Relaxed structures from a DFT study of the aqueous cleavage of the Si-Cl bond of Si(SiH3)3-Cl (a cluster model of silicon after a halogen's etch) by acid hydrolysis with H3O⁺; no further explicit waters

They can include metastable forms and fragments. Learned potentials proposed many of the starting structures.

The reactants' complex (1 Cl, 12 H, 1 O and 4 Si atoms, charge +1, singlet), relaxed in B3LYP-D4 in a continuum of water:
18
pbc="F F F"
Si -0.507 1.881 -1.268
Si -0.078 0.969 0.853
Si -1.706 -0.595 1.498
Si 2.107 0.129 1.041
Cl -0.219 2.58 2.236
O 0.181 -2.26 -1.982
H -1.879 2.447 -1.311
H -0.388 0.804 -2.288
H 0.479 2.95 -1.568
H -1.412 -1.109 2.86
H -1.695 -1.728 0.533
H -3.048 0.042 1.489
H 2.353 -0.341 2.428
H 2.267 -1.012 0.1
H 3.088 1.19 0.695
H 0.986 -2.158 -1.427
H -0.592 -2.355 -1.383
H 0.064 -1.434 -2.503

The products' complex (1 Cl, 12 H, 1 O and 4 Si atoms, charge +1, singlet), relaxed in B3LYP-D4 in a continuum of water:
18
pbc="F F F"
Si 1.203 -0.063 1.929
Si 0.283 0.098 -0.237
Si -1.401 1.716 -0.576
Si -0.022 -1.95 -1.36
Cl -2.278 -1.018 1.634
O 1.695 0.86 -1.157
H 2.625 0.358 1.839
H 0.462 0.83 2.85
H 1.117 -1.468 2.39
H -2.597 1.06 -1.155
H -0.866 2.728 -1.523
H -1.739 2.355 0.718
H -1.09 -2.724 -0.683
H 1.256 -2.705 -1.321
H -0.405 -1.675 -2.767
H -2.447 -0.115 2.549
H 1.595 1.187 -2.074
H 2.61 0.527 -1.055
